DFT results

Task: estimate the r2SCAN+rVV10 result for the reaction Si-H* + BCl3 → Si-BCl2* + HCl (ligand exchange on a hydrogen-ended surface) on H-terminated Si(111) (one H per surface Si atom) (1.15 nm² surface cell).
Answer: zero-point correction to the activation barrier (from the adsorbed state) -0.07 eV, zero-point correction to the transition-state energy (relative to the separated reactants) -0.06 eV, zero-point correction to the adsorption energy before reaction 0.01 eV and zero-point correction to the reaction energy (from the separated reactants to the separated products) -0.05 eV

Task: estimate the r2SCAN+rVV10 result for the etch step (*CH2)(*O)2SiF + CH3F(g) → (*O)2SiF2 + *CH2(CH3) (CH3F breaking the Si-C back bond; CH2 in place of one of the site's O neighbours) on hydroxylated α-cristobalite SiO2(101) surface with a single-silanol density of 4.9 OH/nm² (surface unit cell of 1.63 nm²).
Answer: zero-point correction to the activation barrier (from the adsorbed state) -0.13 eV, zero-point correction to the transition-state energy (relative to the separated reactants) -0.09 eV and zero-point correction to the adsorption energy before reaction 0.03 eV